Relaxed structures from a DFT study of the reaction O-H* + AsCl3 → O-AsCl2* + HCl (first ligand exchange) on α-cristobalite SiO2(101) with 4.9 single silanols per nm²

They can include metastable forms, forms that only their symmetry keeps from distorting, and reference structures, such as a clean host or a free molecule. Many lattices were held, and may come from another functional. Learned potentials proposed many of the starting structures, and made any amorphous part.

A slab (1 As, 3 Cl, 16 H, 64 O and 32 Si atoms), relaxed in r2SCAN+rVV10 with the first 40 atoms held:
116
Lattice="12.8567 0 0 -2.0524 12.6918 0 0 0 25" pbc="T T F"
H 7.08 2.814 6
H 3.353 5.987 6
H -0.375 9.16 6
H 8.755 12.333 6
H 1.73 0.184 6.474
H 10.859 3.357 6.474
H 7.132 6.53 6.474
H 3.405 9.703 6.474
O 5.86 1.102 7.332
O 2.133 4.275 7.332
O 11.262 7.448 7.332
O 7.535 10.621 7.332
Si 6.589 2.542 7.355
Si 2.862 5.715 7.355
Si -0.866 8.888 7.355
Si 8.264 12.061 7.355
Si 2.254 0.294 7.843
O 9.266 0.518 7.774
Si 11.383 3.467 7.843
O 5.539 3.691 7.774
Si 7.656 6.64 7.843
O 1.812 6.864 7.774
Si 3.929 9.813 7.843
O 10.942 10.037 7.774
O 0 2.816 7.898
O 9.129 5.989 7.898
O 5.402 9.162 7.898
O 1.675 12.335 7.898
Si 5.232 0.017 8.345
O 2.383 1.84 8.29
Si 1.505 3.19 8.345
O 11.512 5.013 8.29
Si 10.634 6.363 8.345
O 7.785 8.186 8.29
Si 6.907 9.536 8.345
O 4.058 11.358 8.29
O 7.806 2.577 8.414
O 4.078 5.75 8.414
O 0.351 8.923 8.414
O 9.48 12.096 8.414
Si 10.778 11.239 8.849
Si 9.108 1.72 8.854
O 10.41 2.676 8.867
Si 5.378 4.895 8.859
O 6.683 5.847 8.868
Si 1.645 8.067 8.852
O 2.957 9.013 8.871
O -0.772 12.191 8.868
O 5.262 0.626 9.842
O 1.543 3.835 9.82
O 10.657 7.004 9.824
O 6.972 10.142 9.835
O 10.547 10.669 10.34
O 8.925 1.156 10.359
O 5.18 4.361 10.376
O 1.393 7.515 10.35
O 0.113 2.122 11.204
O 9.216 5.317 11.227
Si 4.622 0.35 11.298
Si 0.877 3.55 11.256
Si 9.996 6.739 11.267
O 5.498 8.483 11.259
Si 6.316 9.886 11.28
O 1.777 11.629 11.261
O -0.162 4.736 11.601
O 8.974 7.934 11.624
O 5.296 11.106 11.567
O 3.609 1.558 11.651
Si 9.412 1.359 11.893
Si 5.647 4.533 11.921
Si 1.893 7.664 11.879
Si 11.064 10.852 11.862
O 3.37 7.025 12.009
O -0.326 10.199 12.013
O 10.888 0.755 12.129
O 7.129 3.941 12.139
O 9.503 2.919 12.296
O -1.646 12.411 12.266
O 5.79 0.343 12.42
Si 12.443 1.105 12.361
O 2.038 3.567 12.38
Si 8.679 4.305 12.38
O 5.722 6.087 12.384
O 11.164 6.74 12.386
Si 4.883 7.465 12.352
O 2.026 9.208 12.352
O 7.445 9.885 12.431
Si 1.194 10.598 12.375
Si 5.09 12.206 12.736
O 8.371 0.557 12.837
Si 3.349 2.702 12.768
Si -0.393 5.854 12.751
O 0.888 6.842 12.846
Si 8.791 9.048 12.794
O 10.028 10.088 12.832
O 4.618 3.704 12.855
O -0.181 1.82 13.81
O 8.877 5.016 13.835
O 4.983 8.295 13.761
O 1.317 11.349 13.809
H 4.989 10.421 14.057
O 4.948 11.388 14.144
H 0.725 1.771 14.154
O 2.964 2.019 14.194
H 9.784 5.029 14.174
O -0.743 5.121 14.162
O 8.658 8.345 14.242
H -0.45 4.206 14.264
H 8.532 7.389 14.259
H 3.4 1.19 14.428
H 1.786 10.923 14.538
H 4.666 7.875 14.566
Cl 5.457 0.816 16.037
Cl 3.049 10.167 16.384
As 4.533 11.783 16.761
Cl 4.125 12.03 18.895

A slab (1 As, 3 Cl, 16 H, 64 O and 32 Si atoms), relaxed in r2SCAN+rVV10 with the first 40 atoms held:
116
Lattice="12.8567 0 0 -2.0524 12.6918 0 0 0 25" pbc="T T F"
H 7.08 2.814 6
H 3.353 5.987 6
H -0.375 9.16 6
H 8.755 12.333 6
H 1.73 0.184 6.474
H 10.859 3.357 6.474
H 7.132 6.53 6.474
H 3.405 9.703 6.474
O 5.86 1.102 7.332
O 2.133 4.275 7.332
O 11.262 7.448 7.332
O 7.535 10.621 7.332
Si 6.589 2.542 7.355
Si 2.862 5.715 7.355
Si -0.866 8.888 7.355
Si 8.264 12.061 7.355
Si 2.254 0.294 7.843
O 9.266 0.518 7.774
Si 11.383 3.467 7.843
O 5.539 3.691 7.774
Si 7.656 6.64 7.843
O 1.812 6.864 7.774
Si 3.929 9.813 7.843
O 10.942 10.037 7.774
O 0 2.816 7.898
O 9.129 5.989 7.898
O 5.402 9.162 7.898
O 1.675 12.335 7.898
Si 5.232 0.017 8.345
O 2.383 1.84 8.29
Si 1.505 3.19 8.345
O 11.512 5.013 8.29
Si 10.634 6.363 8.345
O 7.785 8.186 8.29
Si 6.907 9.536 8.345
O 4.058 11.358 8.29
O 7.806 2.577 8.414
O 4.078 5.75 8.414
O 0.351 8.923 8.414
O 9.48 12.096 8.414
Si 9.111 1.724 8.841
Si 10.776 11.239 8.848
O 10.409 2.681 8.865
Si 5.376 4.889 8.852
O 6.678 5.846 8.867
Si 1.651 8.066 8.854
O 2.954 9.022 8.868
O -0.771 12.187 8.867
O 5.289 0.632 9.839
O 1.555 3.842 9.817
O 10.645 7 9.829
O 6.89 10.164 9.838
O 8.952 1.129 10.33
O 5.167 4.278 10.333
O 10.536 10.667 10.336
O 1.462 7.505 10.36
O 0.152 2.132 11.212
O 1.797 11.643 11.243
Si 4.633 0.367 11.284
Si 0.905 3.565 11.262
O 9.208 5.355 11.28
Si 10.008 6.762 11.294
O 5.527 8.472 11.313
Si 6.301 9.893 11.316
O 3.607 1.563 11.621
O -0.129 4.751 11.612
O 9.014 7.978 11.66
O 5.259 11.07 11.73
Si 9.477 1.371 11.84
Si 11.093 10.848 11.843
Si 5.694 4.456 11.856
Si 1.952 7.668 11.895
O -0.301 10.172 11.949
O 7.166 3.822 12.031
O 10.936 0.732 12.088
O 3.426 7.047 12.105
O 9.595 2.933 12.209
O 5.815 6.02 12.224
O -1.587 12.408 12.236
Si 12.485 1.094 12.349
O 2.064 9.226 12.337
Si 1.207 10.596 12.327
O 5.78 0.364 12.433
O 2.074 3.583 12.381
Si 8.684 4.264 12.363
O 11.197 6.752 12.389
Si 4.98 7.387 12.389
O 7.491 9.947 12.399
O 8.405 0.609 12.775
Si 3.378 2.702 12.754
O 4.665 3.677 12.835
Si -0.358 5.873 12.762
O 0.919 6.868 12.847
Si 8.815 9.109 12.813
Si 5.109 12.292 12.772
O 10.09 10.101 12.858
O -0.16 1.781 13.813
O 1.314 11.369 13.762
O 8.75 4.86 13.866
O 5.281 7.943 13.884
H 0.745 1.754 14.158
O 3.014 1.984 14.171
H 9.614 5.091 14.227
O -0.676 5.154 14.182
H 3.39 1.108 14.316
H -0.43 4.226 14.278
O 8.655 8.474 14.288
O 4.999 11.692 14.313
H 7.821 8.031 14.478
H 4.555 8.23 14.451
H 1.401 10.814 14.546
H 3.873 10.49 14.93
Cl 7.873 12.111 15.307
Cl 7.488 1.683 15.675
Cl 3.204 9.637 15.681
As 5.775 12.23 15.851

A slab (1 As, 3 Cl, 16 H, 64 O and 32 Si atoms), relaxed in r2SCAN+rVV10 with the first 40 atoms held:
116
Lattice="12.8567 0 0 -2.0524 12.6918 0 0 0 25" pbc="T T F"
H 7.08 2.814 6
H 3.353 5.987 6
H -0.375 9.16 6
H 8.755 12.333 6
H 1.73 0.184 6.474
H 10.859 3.357 6.474
H 7.132 6.53 6.474
H 3.405 9.703 6.474
O 5.86 1.102 7.332
O 2.133 4.275 7.332
O 11.262 7.448 7.332
O 7.535 10.621 7.332
Si 6.589 2.542 7.355
Si 2.862 5.715 7.355
Si -0.866 8.888 7.355
Si 8.264 12.061 7.355
Si 2.254 0.295 7.843
O 9.267 0.518 7.774
Si 11.383 3.467 7.843
O 5.539 3.691 7.774
Si 7.656 6.64 7.843
O 1.812 6.864 7.774
Si 3.929 9.813 7.843
O 10.941 10.037 7.774
O 0 2.816 7.898
O 9.129 5.989 7.898
O 5.402 9.162 7.898
O 1.675 12.335 7.898
Si 5.232 0.017 8.345
O 2.383 1.84 8.29
Si 1.505 3.19 8.345
O 11.512 5.013 8.29
Si 10.634 6.363 8.345
O 7.785 8.186 8.29
Si 6.907 9.536 8.345
O 4.058 11.358 8.29
O 7.806 2.577 8.414
O 4.078 5.75 8.414
O 0.351 8.923 8.414
O 9.481 12.096 8.414
Si 9.105 1.721 8.848
O 10.409 2.674 8.866
Si 5.378 4.891 8.854
O 6.68 5.848 8.865
Si 1.651 8.065 8.853
O 2.954 9.021 8.866
Si 10.782 11.236 8.852
O -0.775 12.196 8.867
O 5.25 0.672 9.816
O 1.528 3.845 9.82
O 10.662 7.011 9.82
O 6.9 10.171 9.833
O 8.913 1.142 10.345
O 5.191 4.3 10.346
O 1.456 7.485 10.348
O 10.598 10.645 10.346
O 9.173 5.382 11.238
O 1.749 11.701 11.237
Si 4.581 0.43 11.258
O 0.081 2.204 11.251
Si 0.865 3.623 11.268
Si 9.978 6.787 11.258
O 5.473 8.543 11.317
Si 6.253 9.961 11.298
O 3.554 1.633 11.589
O -0.154 4.828 11.604
O 8.979 8.015 11.575
O 5.251 11.181 11.644
Si 9.405 1.386 11.866
Si 5.669 4.521 11.881
Si 1.945 7.703 11.88
Si 11.085 10.871 11.875
O 10.876 0.764 12.112
O 7.143 3.912 12.132
O 3.406 7.069 12.116
O -0.302 10.267 12.136
O 9.538 2.954 12.216
O 5.789 6.089 12.232
O 2.078 9.271 12.237
O -1.653 12.447 12.212
Si 12.427 1.129 12.347
O 5.748 0.47 12.374
O 2.024 3.636 12.396
Si 8.683 4.318 12.368
O 11.135 6.805 12.389
Si 4.945 7.457 12.409
O 7.442 10 12.4
Si 1.249 10.648 12.373
Si 3.337 2.753 12.743
Si -0.395 5.954 12.749
Si 8.753 9.115 12.744
O 8.373 0.607 12.841
O 4.619 3.736 12.833
O 0.879 6.945 12.836
O 10.025 10.119 12.844
Si 5.022 12.327 12.773
O 8.917 4.985 13.836
O 1.483 11.324 13.835
O -0.227 1.734 13.853
O 5.104 8.048 13.907
H 0.68 1.711 14.197
O 2.964 2.031 14.156
H 9.814 4.908 14.193
O -0.764 5.253 14.171
H 6.002 8.167 14.243
O 8.423 8.38 14.155
H 2.371 11.234 14.21
O 4.664 11.706 14.223
H 8.784 7.498 14.305
H 3.392 1.191 14.359
H -0.257 4.486 14.455
H 5.375 11.412 14.81
As 8.677 12.588 15.241
Cl 9.75 1.767 15.778
Cl 7.232 11.18 16.177
Cl 10.206 12.521 16.785

A slab (1 As, 3 Cl, 16 H, 64 O and 32 Si atoms), relaxed in r2SCAN+rVV10 with the first 40 atoms held:
116
Lattice="12.8567 0 0 -2.0524 12.6918 0 0 0 25" pbc="T T F"
H 7.08 2.814 6
H 3.353 5.987 6
H -0.375 9.16 6
H 8.755 12.333 6
H 1.73 0.184 6.474
H 10.859 3.357 6.474
H 7.132 6.53 6.474
H 3.405 9.703 6.474
O 5.86 1.102 7.332
O 2.133 4.275 7.332
O 11.262 7.448 7.332
O 7.535 10.621 7.332
Si 6.589 2.542 7.355
Si 2.862 5.715 7.355
Si -0.866 8.888 7.355
Si 8.264 12.061 7.355
Si 2.254 0.295 7.843
O 9.267 0.518 7.774
Si 11.383 3.467 7.843
O 5.539 3.691 7.774
Si 7.656 6.64 7.843
O 1.812 6.864 7.774
Si 3.929 9.813 7.843
O 10.941 10.037 7.774
O 0 2.816 7.898
O 9.129 5.989 7.898
O 5.402 9.162 7.898
O 1.675 12.335 7.898
Si 5.232 0.017 8.345
O 2.383 1.84 8.29
Si 1.505 3.19 8.345
O 11.512 5.013 8.29
Si 10.634 6.363 8.345
O 7.785 8.186 8.29
Si 6.907 9.536 8.345
O 4.058 11.358 8.29
O 7.806 2.577 8.414
O 4.078 5.75 8.414
O 0.351 8.923 8.414
O 9.481 12.096 8.414
Si 9.106 1.72 8.852
O 10.408 2.676 8.865
Si 5.378 4.89 8.85
O 6.678 5.85 8.866
Si 1.651 8.065 8.853
O 2.954 9.021 8.867
Si 10.781 11.238 8.855
O -0.773 12.194 8.866
O 5.246 0.665 9.821
O 1.526 3.84 9.819
O 10.658 7.011 9.82
O 6.899 10.177 9.829
O 5.188 4.281 10.334
O 8.922 1.148 10.353
O 1.459 7.49 10.352
O 10.594 10.666 10.355
O 0.069 2.178 11.233
O 9.168 5.37 11.225
O 1.744 11.687 11.237
Si 4.566 0.422 11.258
Si 0.848 3.6 11.258
Si 9.97 6.778 11.256
O 5.442 8.55 11.282
Si 6.24 9.961 11.285
O 3.539 1.624 11.591
O -0.172 4.809 11.583
O 8.963 7.997 11.58
O 5.242 11.182 11.639
Si 9.402 1.386 11.884
Si 5.66 4.509 11.867
Si 1.922 7.698 11.891
Si 11.062 10.881 11.894
O 10.865 0.765 12.147
O 7.134 3.91 12.133
O -0.323 10.272 12.149
O 9.529 2.956 12.237
O 5.778 6.086 12.188
O 3.39 7.082 12.152
O 2.046 9.264 12.271
O -1.674 12.449 12.262
O 5.723 0.458 12.387
Si 12.415 1.142 12.38
O 2.009 3.63 12.385
Si 8.675 4.32 12.366
O 11.126 6.788 12.389
Si 4.943 7.451 12.37
O 7.415 9.977 12.397
Si 1.224 10.651 12.38
Si 3.322 2.753 12.738
Si -0.41 5.921 12.741
Si 8.732 9.104 12.744
O 8.339 0.626 12.84
O 4.605 3.736 12.82
O 0.862 6.921 12.836
O 10.006 10.098 12.839
Si 5.011 12.329 12.766
O -0.206 1.834 13.835
O 8.9 5.007 13.826
O 1.456 11.339 13.841
O 5.171 8.04 13.871
H 2.374 11.386 14.146
H 0.701 1.79 14.176
O 2.956 2.046 14.158
H 9.802 4.955 14.176
O -0.769 5.191 14.15
H 6.083 8.13 14.187
O 8.372 8.369 14.15
O 4.635 11.693 14.213
H -0.371 4.331 14.328
H 8.754 7.5 14.323
H 3.374 1.203 14.367
H 5.291 11.25 14.768
As 3.482 9.033 15.86
Cl 3.478 7.008 16.646
Cl 5.492 9.667 16.554
Cl 2.311 10.014 17.425

A slab (1 As, 3 Cl, 16 H, 64 O and 32 Si atoms), relaxed in r2SCAN+rVV10 with the first 40 atoms held:
116
Lattice="12.8567 0 0 -2.0524 12.6918 0 0 0 25" pbc="T T F"
H 7.08 2.814 6
H 3.353 5.987 6
H -0.375 9.16 6
H 8.755 12.333 6
H 1.73 0.184 6.474
H 10.859 3.357 6.474
H 7.132 6.53 6.474
H 3.405 9.703 6.474
O 5.86 1.102 7.332
O 2.133 4.275 7.332
O 11.262 7.448 7.332
O 7.535 10.621 7.332
Si 6.589 2.542 7.355
Si 2.862 5.715 7.355
Si -0.866 8.888 7.355
Si 8.264 12.061 7.355
Si 2.254 0.295 7.843
O 9.267 0.518 7.774
Si 11.383 3.467 7.843
O 5.539 3.691 7.774
Si 7.656 6.64 7.843
O 1.812 6.864 7.774
Si 3.929 9.813 7.843
O 10.941 10.037 7.774
O 0 2.816 7.898
O 9.129 5.989 7.898
O 5.402 9.162 7.898
O 1.675 12.335 7.898
Si 5.232 0.017 8.345
O 2.383 1.84 8.29
Si 1.505 3.19 8.345
O 11.512 5.013 8.29
Si 10.634 6.363 8.345
O 7.785 8.186 8.29
Si 6.907 9.536 8.345
O 4.058 11.358 8.29
O 7.806 2.577 8.414
O 4.078 5.75 8.414
O 0.351 8.923 8.414
O 9.481 12.096 8.414
Si 10.781 11.24 8.841
Si 9.107 1.718 8.854
O 10.407 2.677 8.864
Si 5.379 4.892 8.853
O 6.681 5.848 8.866
Si 1.652 8.064 8.851
O 2.952 9.023 8.866
O -0.773 12.194 8.867
O 5.246 0.658 9.827
O 1.52 3.843 9.82
O 10.632 7.005 9.827
O 6.931 10.179 9.824
O 8.937 1.122 10.347
O 5.186 4.314 10.349
O 1.465 7.479 10.346
O 10.586 10.641 10.328
O 5.463 8.536 11.246
Si 4.587 0.442 11.28
O 0.044 2.222 11.255
Si 0.845 3.629 11.265
O 9.189 5.393 11.312
Si 9.981 6.804 11.29
Si 6.255 9.948 11.266
O 1.738 11.723 11.28
O 3.579 1.659 11.613
O -0.155 4.848 11.604
O 8.993 8.038 11.626
O 5.245 11.167 11.591
Si 11.085 10.9 11.84
Si 9.41 1.358 11.881
Si 5.681 4.534 11.878
Si 1.957 7.701 11.874
O 7.141 3.9 12.116
O 3.424 7.083 12.12
O -0.317 10.257 12.109
O 10.88 0.744 12.158
O 9.532 2.932 12.206
O 5.813 6.103 12.235
O 2.084 9.276 12.215
O -1.625 12.472 12.164
O 5.751 0.458 12.404
Si 12.428 1.138 12.369
O 2.012 3.64 12.387
Si 8.682 4.293 12.4
O 11.165 6.84 12.393
Si 4.969 7.471 12.371
O 7.406 9.967 12.404
Si 1.23 10.633 12.367
Si 3.34 2.794 12.747
Si 5.024 12.284 12.747
O 8.35 0.587 12.831
O 4.618 3.777 12.839
Si -0.381 5.971 12.756
O 0.906 6.946 12.842
Si 8.759 9.163 12.773
O 10.023 10.184 12.833
O 5.184 8.133 13.844
O -0.162 1.737 13.859
O 8.85 4.872 13.902
O 1.397 11.239 13.874
H 0.767 1.782 14.134
O 2.958 2.109 14.177
H 9.751 4.977 14.235
O -0.741 5.272 14.18
H 6.053 8.005 14.245
O 8.469 8.512 14.227
O 4.676 11.565 14.165
H 2.285 11.2 14.255
H -0.277 4.466 14.43
H 5.131 10.742 14.374
H 3.528 1.418 14.527
H 9.22 8.268 14.78
Cl -1.1 8.736 15.435
As -1.252 10.935 15.37
Cl 9.647 11.155 16.31
Cl 0.01 11.411 17.085

A slab (1 As, 3 Cl, 16 H, 64 O and 32 Si atoms), relaxed in r2SCAN+rVV10 with the first 40 atoms held:
116
Lattice="12.8567 0 0 -2.0524 12.6918 0 0 0 25" pbc="T T F"
H 7.08 2.814 6
H 3.353 5.987 6
H -0.375 9.16 6
H 8.755 12.333 6
H 1.73 0.184 6.474
H 10.859 3.357 6.474
H 7.132 6.53 6.474
H 3.405 9.703 6.474
O 5.86 1.102 7.332
O 2.133 4.275 7.332
O 11.262 7.448 7.332
O 7.535 10.621 7.332
Si 6.589 2.542 7.355
Si 2.862 5.715 7.355
Si -0.866 8.888 7.355
Si 8.264 12.061 7.355
Si 2.254 0.294 7.843
O 9.266 0.518 7.774
Si 11.383 3.467 7.843
O 5.539 3.691 7.774
Si 7.656 6.64 7.843
O 1.812 6.864 7.774
Si 3.929 9.813 7.843
O 10.942 10.037 7.774
O 0 2.816 7.898
O 9.129 5.989 7.898
O 5.402 9.162 7.898
O 1.675 12.335 7.898
Si 5.232 0.017 8.345
O 2.383 1.84 8.29
Si 1.505 3.19 8.345
O 11.512 5.013 8.29
Si 10.634 6.363 8.345
O 7.785 8.186 8.29
Si 6.907 9.536 8.345
O 4.058 11.358 8.29
O 7.806 2.577 8.414
O 4.078 5.75 8.414
O 0.351 8.923 8.414
O 9.48 12.096 8.414
Si 10.78 11.24 8.848
Si 9.106 1.717 8.855
O 10.408 2.674 8.865
Si 5.379 4.892 8.853
O 6.68 5.85 8.866
Si 1.653 8.064 8.851
O 2.952 9.024 8.867
O -0.772 12.193 8.867
O 5.251 0.672 9.821
O 1.53 3.835 9.822
O 10.63 7.005 9.829
O 6.924 10.193 9.815
O 8.92 1.126 10.347
O 5.192 4.311 10.348
O 1.473 7.466 10.343
O 10.584 10.659 10.344
O 5.466 8.547 11.245
Si 4.589 0.464 11.272
O 0.042 2.216 11.253
Si 0.849 3.62 11.263
O 9.204 5.379 11.312
Si 9.981 6.797 11.293
Si 6.254 9.962 11.259
O 1.746 11.74 11.263
O 3.579 1.676 11.609
O -0.145 4.853 11.577
O 8.977 8.016 11.637
O 5.236 11.173 11.588
Si 9.4 1.355 11.88
Si 5.682 4.543 11.877
Si 1.96 7.703 11.87
Si 11.08 10.902 11.864
O 10.87 0.738 12.135
O 7.141 3.909 12.129
O 3.427 7.097 12.142
O -0.307 10.277 12.105
O 9.525 2.925 12.221
O 5.815 6.114 12.22
O 2.081 9.282 12.188
O -1.643 12.471 12.208
Si 1.243 10.648 12.345
O 5.75 0.475 12.399
Si 12.411 1.141 12.374
O 2.006 3.642 12.395
Si 8.684 4.293 12.408
O 11.17 6.84 12.395
Si 4.977 7.483 12.375
O 7.423 9.998 12.375
Si -0.376 5.958 12.741
Si 5.015 12.29 12.745
O 8.347 0.582 12.837
Si 3.34 2.803 12.754
O 4.613 3.795 12.838
O 0.897 6.96 12.843
Si 8.748 9.158 12.77
O 10.048 10.128 12.844
O -0.214 1.789 13.85
O 5.212 8.142 13.844
O 8.862 4.882 13.905
O 1.437 11.225 13.861
H 0.678 1.7 14.213
O 2.981 2.115 14.184
H 9.765 4.994 14.231
O -0.72 5.233 14.155
H 6.106 8.066 14.207
O 8.386 8.53 14.217
H 2.344 11.215 14.205
O 4.643 11.569 14.158
H -0.313 4.379 14.343
H 5.103 10.754 14.387
H 3.563 1.435 14.535
H 9.095 8.232 14.804
As -0.463 9.421 15.252
Cl -1.413 11.306 15.797
Cl 10.938 8.036 16.205
Cl 1.082 9.331 16.781

A slab (1 As, 3 Cl, 16 H, 64 O and 32 Si atoms), relaxed in r2SCAN+rVV10 with the first 40 atoms held:
116
Lattice="12.8567 0 0 -2.0524 12.6918 0 0 0 25" pbc="T T F"
H 7.08 2.814 6
H 3.353 5.987 6
H -0.375 9.16 6
H 8.755 12.333 6
H 1.73 0.184 6.474
H 10.859 3.357 6.474
H 7.132 6.53 6.474
H 3.405 9.703 6.474
O 5.86 1.102 7.332
O 2.133 4.275 7.332
O 11.262 7.448 7.332
O 7.535 10.621 7.332
Si 6.589 2.542 7.355
Si 2.862 5.715 7.355
Si -0.866 8.888 7.355
Si 8.264 12.061 7.355
Si 2.254 0.295 7.843
O 9.267 0.518 7.774
Si 11.383 3.467 7.843
O 5.539 3.691 7.774
Si 7.656 6.64 7.843
O 1.812 6.864 7.774
Si 3.929 9.813 7.843
O 10.941 10.037 7.774
O 0 2.816 7.898
O 9.129 5.989 7.898
O 5.402 9.162 7.898
O 1.675 12.335 7.898
Si 5.232 0.017 8.345
O 2.383 1.84 8.29
Si 1.505 3.19 8.345
O 11.512 5.013 8.29
Si 10.634 6.363 8.345
O 7.785 8.186 8.29
Si 6.907 9.536 8.345
O 4.058 11.358 8.29
O 7.806 2.577 8.414
O 4.078 5.75 8.414
O 0.351 8.923 8.414
O 9.481 12.096 8.414
Si 9.108 1.721 8.85
Si 10.775 11.237 8.849
O 10.408 2.678 8.864
Si 5.378 4.889 8.851
O 6.678 5.85 8.866
Si 1.653 8.068 8.857
O 2.956 9.022 8.866
O -0.773 12.187 8.868
O 5.263 0.636 9.835
O 1.527 3.833 9.824
O 10.664 7.013 9.819
O 6.906 10.182 9.825
O 8.938 1.143 10.348
O 5.189 4.276 10.333
O 10.522 10.653 10.333
O 1.48 7.528 10.373
O 0.113 2.143 11.244
O 9.183 5.352 11.209
Si 4.595 0.393 11.28
Si 0.871 3.575 11.272
Si 9.98 6.761 11.253
O 5.467 8.541 11.273
Si 6.254 9.96 11.282
O 1.743 11.674 11.255
O 3.581 1.61 11.595
O -0.159 4.771 11.614
O 8.962 7.968 11.588
O 5.252 11.172 11.643
Si 9.431 1.38 11.873
Si 5.673 4.497 11.864
Si 1.927 7.716 11.921
Si 11.042 10.836 11.853
O -0.348 10.18 11.993
O 10.892 0.751 12.137
O 7.149 3.9 12.12
O 9.556 2.949 12.23
O 5.782 6.075 12.181
O 3.408 7.129 12.185
O -1.657 12.394 12.241
O 5.742 0.409 12.422
Si 12.448 1.097 12.378
O 2.039 3.607 12.392
Si 8.691 4.306 12.354
O 11.136 6.765 12.384
Si 4.974 7.452 12.371
O 2.006 9.271 12.375
O 7.433 9.974 12.39
Si 1.153 10.649 12.362
Si 3.354 2.73 12.747
Si -0.4 5.905 12.75
Si 8.734 9.082 12.742
O 8.367 0.629 12.828
O 4.627 3.727 12.829
O 0.874 6.897 12.835
O 10.019 10.06 12.841
Si 5.052 12.311 12.787
O -0.165 1.753 13.847
O 8.911 4.997 13.813
O 1.259 11.466 13.761
O 5.255 8.038 13.867
O 8.35 8.355 14.15
H 0.75 1.734 14.167
O 3.006 2.001 14.159
H 9.811 4.939 14.168
O -0.772 5.212 14.174
H 6.178 8.125 14.158
H 3.391 1.126 14.302
H 8.741 7.493 14.336
O 4.829 11.659 14.256
H -0.296 4.416 14.434
H 1.191 11.025 14.623
H 5.593 11.501 14.819
As 3.396 9.176 15.406
Cl 2.863 7.133 15.954
Cl 1.814 10.203 16.625
Cl 5.08 9.492 16.772

A slab (1 As, 2 Cl, 15 H, 64 O and 32 Si atoms), relaxed in r2SCAN+rVV10 with the first 40 atoms held:
114
Lattice="12.8567 0 0 -2.0524 12.6918 0 0 0 25" pbc="T T F"
H 7.08 2.814 6
H 3.353 5.987 6
H -0.375 9.16 6
H 8.755 12.333 6
H 1.73 0.184 6.474
H 10.859 3.357 6.474
H 7.132 6.53 6.474
H 3.405 9.703 6.474
O 5.86 1.102 7.332
O 2.133 4.275 7.332
O 11.262 7.448 7.332
O 7.535 10.621 7.332
Si 6.589 2.542 7.355
Si 2.862 5.715 7.355
Si -0.866 8.888 7.355
Si 8.264 12.061 7.355
Si 2.254 0.295 7.843
O 9.267 0.518 7.774
Si 11.383 3.467 7.843
O 5.539 3.691 7.774
Si 7.656 6.64 7.843
O 1.812 6.864 7.774
Si 3.929 9.813 7.843
O 10.941 10.037 7.774
O 0 2.816 7.898
O 9.129 5.989 7.898
O 5.402 9.162 7.898
O 1.675 12.335 7.898
Si 5.232 0.017 8.345
O 2.383 1.84 8.29
Si 1.505 3.19 8.345
O 11.512 5.013 8.29
Si 10.634 6.363 8.345
O 7.785 8.186 8.29
Si 6.907 9.536 8.345
O 4.058 11.358 8.29
O 7.806 2.577 8.414
O 4.078 5.75 8.414
O 0.351 8.923 8.414
O 9.481 12.096 8.414
Si 9.107 1.72 8.854
O 10.409 2.676 8.865
Si 5.379 4.892 8.854
O 6.681 5.848 8.865
Si 1.651 8.066 8.853
O 2.954 9.022 8.867
Si 10.776 11.238 8.85
O -0.772 12.188 8.868
O 5.242 0.647 9.835
O 1.525 3.837 9.819
O 10.661 7.009 9.822
O 6.937 10.174 9.823
O 10.541 10.662 10.341
O 8.928 1.145 10.353
O 5.189 4.321 10.355
O 1.459 7.498 10.356
O 0.104 2.141 11.235
O 9.209 5.329 11.22
O 5.463 8.513 11.228
O 1.734 11.686 11.247
Si 4.59 0.408 11.291
Si 0.86 3.574 11.26
Si 9.985 6.751 11.259
Si 6.257 9.927 11.259
O -0.177 4.768 11.594
O 8.958 7.95 11.594
O 5.245 11.139 11.586
O 3.581 1.615 11.653
Si 9.406 1.354 11.889
Si 5.67 4.532 11.889
Si 1.925 7.682 11.895
Si 11.039 10.847 11.869
O -0.345 10.203 12.033
O 10.881 0.749 12.137
O 7.143 3.924 12.13
O 3.405 7.094 12.141
O 9.519 2.92 12.269
O 5.785 6.1 12.267
O 2.025 9.247 12.309
Si 1.179 10.622 12.33
O -1.668 12.404 12.267
O 5.753 0.402 12.415
Si 12.433 1.108 12.38
O 2.028 3.624 12.374
Si 8.69 4.3 12.37
O 11.144 6.77 12.389
Si 4.953 7.477 12.373
O 7.411 9.938 12.395
Si -0.401 5.891 12.744
Si 8.729 9.067 12.748
O 8.35 0.569 12.826
Si 3.341 2.766 12.774
O 4.625 3.749 12.843
O 0.879 6.879 12.833
O 10.005 10.059 12.834
Si 5.038 12.248 12.754
O -0.184 1.798 13.835
O 8.917 5.004 13.824
O 5.179 8.177 13.831
O 1.368 11.34 13.785
H 0.723 1.754 14.178
O 2.935 2.132 14.209
H 9.818 4.944 14.176
O -0.76 5.168 14.158
H 6.08 8.111 14.182
O 8.373 8.339 14.161
O 4.78 11.502 14.176
H -0.368 4.304 14.332
H 8.755 7.468 14.322
H 5.136 10.609 14.267
H 3.485 1.469 14.649
As 2.031 10.689 15.292
Cl 0.133 9.972 16.121
Cl 2.14 12.642 16.306
